{"formula": "the gas-phase ion-pair formation e⁻ + MgCl(NEt2) → MgCl⁻ + NEt2⁺ (rearranged) + e⁻", "xc": "ωB97M-V//ωB97X-D3(BJ)", "remark": "not checked against measurements", "0 K thermochemical threshold energy [eV]": 6.53}
{"formula": "gas-phase dissociative electron attachment e⁻ + SnCl2(OiPr) → SnCl2⁻ + OiPr", "xc": "B2GP-PLYP-D3(BJ)//ωB97X-D3(BJ)", "remark": "not checked against measurements", "0 K thermochemical threshold energy [eV]": -0.14}
{"formula": "the gas-phase ion-pair formation e⁻ + GaI2 → GaI⁺ + I⁻ + e⁻", "xc": "PBE0-D3(BJ)//ωB97X-D3(BJ)", "remark": "not checked against measurements", "0 K thermochemical threshold energy [eV]": 7.25}
{"formula": "the gas-phase ion-pair formation e⁻ + InH(OMe)2 → InH(OMe)⁻ + OCH3⁺ (rearranged) + e⁻", "xc": "PBE0-D3(BJ)//ωB97X-D3(BJ)", "remark": "not checked against measurements", "0 K thermochemical threshold energy [eV]": 8.49}
{"formula": "the gas-phase dissociative electron attachment e⁻ + W(NtBu)(NMe2)2 → W(NtBu)(NMe2) + NMe2⁻", "xc": "r2SCAN-D4//ωB97X-D3(BJ)", "remark": "not checked against measurements; a ground state's spin is unsure", "0 K thermochemical threshold energy [eV]": 3.43}
{"formula": "gas-phase dissociative electron attachment e⁻ + HtBu-amd → tBu-amd + H⁻", "case": "parent molecule: N,N'-di-tert-butylacetamidine", "xc": "PBE0-D3(BJ)//ωB97X-D3(BJ)", "remark": "not checked against measurements", "0 K thermochemical threshold energy [eV]": 3.47}
{"formula": "gas-phase ion-pair formation e⁻ + SiMeI2 → SiMeI⁺ + I⁻ + e⁻", "xc": "B2GP-PLYP-D3(BJ)//ωB97X-D3(BJ)", "remark": "not checked against measurements", "0 K thermochemical threshold energy [eV]": 7.25}
{"formula": "RuO⁻ + O dissociation channel of electron attachment to an isolated RuO2 molecule", "xc": "B2GP-PLYP-D3(BJ)//ωB97X-D3(BJ)", "remark": "not checked against measurements; spin-contaminated", "0 K thermochemical threshold energy [eV]": 4.40}
{"formula": "SiCl2I⁻ + F dissociation channel of electron attachment to an isolated SiFCl2I molecule", "xc": "B2GP-PLYP-D3(BJ)//ωB97X-D3(BJ)", "remark": "not checked against measurements", "0 K thermochemical threshold energy [eV]": 3.38}
{"formula": "the gas-phase dissociative electron attachment e⁻ + MoBr3 → MoBr2⁻ + Br", "xc": "B2GP-PLYP-D3(BJ)//ωB97X-D3(BJ)", "remark": "not checked against measurements", "0 K thermochemical threshold energy [eV]": 0.86}
{"formula": "MoH2Cl2 + Cl⁺ + 2e⁻ channel in the electron ionization of gas-phase MoH2Cl3", "xc": "CCSD(T)//ωB97X-D3(BJ)", "remark": "not checked against measurements", "0 K thermochemical threshold energy [eV]": 16.20}
{"formula": "the gas-phase dissociative ionization e⁻ + BCl3(NMe3) → BCl2(NMe3) + Cl⁺ + 2 e⁻", "xc": "r2SCAN-D4//ωB97X-D3(BJ)", "remark": "not checked against measurements", "0 K thermochemical threshold energy [eV]": 17.78}